Relaxed structures from a DFT study of the gas-phase reaction Al(CH3CH(CH3)O)(CH3)2 + B(OH)(OSiH3)2 → Al(OB(OSiH3)2)(CH3)2 + CH3CH(CH3)OH; second reactant: a molecular model of boron's hydroxyl, surface modeled: silica

They can include metastable forms and fragments. Learned potentials proposed many of the starting structures.

A free molecule (1 Al, 1 B, 2 C, 12 H, 3 O and 2 Si atoms, singlet), relaxed in ωB97X-D3(BJ):
21
pbc="F F F"
Al -0.926 -1.089 0.335
C -2.808 -0.684 0.033
H -3.308 -0.362 0.963
H -3.358 -1.57 -0.329
H -2.95 0.113 -0.716
C -0.295 -2.273 1.749
H -0.592 -3.32 1.561
H 0.803 -2.261 1.847
H -0.721 -1.997 2.73
O 0.167 -0.918 -1.105
B 0.654 0.258 -0.724
O 1.571 1.082 -1.295
Si 2.379 0.808 -2.726
H 3.264 1.978 -2.928
H 3.186 -0.432 -2.623
H 1.41 0.7 -3.842
O 0.057 0.669 0.527
Si 0.322 2.046 1.439
H 1.742 2.093 1.853
H -0.568 1.919 2.616
H -0.03 3.239 0.637
